First-principles data

- the reaction SiH3Cl* → SiH3* + Cl* on Ni-terminated δ-Ni2Si(100) (axes b < a < c) precovered with 5.7 CO per nm², 1.05 nm² cell: optB88-vdW//rev-vdW-DF2 (remark: the same calculation in rev-vdW-DF2 missed its lab check on clean surfaces' barriers; the layer rearranges into a higher form than its reference, and a lower one may exist; the barrier may be too high, as the path starts above the reactants' lowest state; no saddle was found on the path) energy of the proposed path's top above the separately adsorbed products 0.84 eV
- HCl* to Cl* + H* step over Si-terminated Mo$_{3}$Si(110) pre-covered by N at 11.8 per nm², 1.35 nm² cell: rev-vdW-DF2 (remark: this method missed its lab check on clean surfaces' barriers; the surface itself rearranges; the layer rearranges into a higher form than its reference, and a lower one may exist; the layer has a lower arrangement that the search missed; counts from the reactant's rearranged layer; the top may be too high, as its layer is in a higher form than the reactant's; may include a further rebuilding of the surface; the barrier may be far too high, as the top wasn't joined to the reactant; no saddle, as the path falls straight to the products) energy of the proposed path's top above the separately adsorbed products 3.53 eV
- the reaction SiH2Cl2* → SiHCl2* + H* on Si-terminated NbSi2(10-12) precovered with 9.1 Cl per nm², 1.53 nm² cell: rev-vdW-DF2 (remark: this method missed its lab check on clean surfaces' barriers; the surface itself rearranges; the layer rearranges into a higher form than its reference, and a lower one may exist; the layer rearranges into a lower form than its reference; the layer has a lower arrangement that the search missed; counts from the reactant's rearranged layer; the top may be too high, as its layer is in a higher form than the reactant's; the search may have missed a lower arrangement of the layer; may include a further rebuilding of the surface; the barrier may be far too high, as the top wasn't joined to the reactant; no saddle, as the path falls straight to the products) energy of the proposed path's top above the separately adsorbed products 1.26 eV
- the reaction H2* → 2 H* on Ir(111) precovered with 5.8 I per nm², 1.03 nm² cell: rev-vdW-DF2 (remark: this method missed its lab check on clean surfaces' barriers; no saddle, as the path falls straight to the products; the top lies below the separated reactants or products) energy of the proposed path's top above the separately adsorbed products 0.82 eV, energy of the proposed path's top relative to the gas-phase reactant -0.14 eV
- the reaction O3* → O2* + O* on Rh(111) precovered with 1.3 (Cp) per nm², 1.57 nm² cell: r²SCAN+rVV10//rev-vdW-DF2 (remark: the same calculation in rev-vdW-DF2 missed its lab check on clean surfaces' barriers; no saddle, as the path falls straight to the products; the slab's lower magnetic state isn't used; a reactant or product has no intact minimum) energy of the proposed path's top above the separately adsorbed products 2.39 eV, energy of the proposed path's top relative to the gas-phase reactant -3.58 eV
- the reaction SiH2I2* → SiHI2* + H* on Si-terminated TaSi2(10-12) precovered with 7.9 Br per nm², 1.53 nm² cell: optB88-vdW//rev-vdW-DF2 (remark: the same calculation in rev-vdW-DF2 missed its lab check on clean surfaces' barriers; the surface itself rearranges; the layer has a lower arrangement that the search missed; the layer rearranges into a higher form than its reference, and a lower one may exist; may include a further rebuilding of the surface; the barrier may be far too high, as the top wasn't joined to the reactant; no saddle, as the path falls straight to the products) energy of the proposed path's top above the separately adsorbed products 1.72 eV
- dissociation of adsorbed Si$_{2}$H$_{6}$ into 2 adsorbed SiH$_{3}$ on Mo(110) at a F precoverage of 7.1 nm⁻², 1.12 nm² cell: r²SCAN+rVV10//rev-vdW-DF2 (remark: the same calculation in rev-vdW-DF2 missed its lab check on clean surfaces' barriers; the layer rearranges into a higher form than its reference, and a lower one may exist; an adsorbed state may be short-lived; no saddle, and the path may rise further) energy of the proposed path's top above the separately adsorbed products 0.40 eV
- Al(CH$_{3}$)$_{3}$* ⟶ Al(CH$_{3}$)$_{2}$* + CH$_{3}$* on Al/Co-terminated CoAl(110) with a CO areal density of 6.6 per nm², 0.91 nm² cell: rev-vdW-DF2 (remark: this method missed its lab check on clean surfaces' barriers; the layer rearranges into a higher form than its reference, and a lower one may exist; no saddle, as the path falls straight to the products; DFT didn't follow the whole path; the top lies below the separated reactants or products) energy of the proposed path's top above the separately adsorbed products 1.05 eV, energy of the proposed path's top relative to the gas-phase reactant -0.66 eV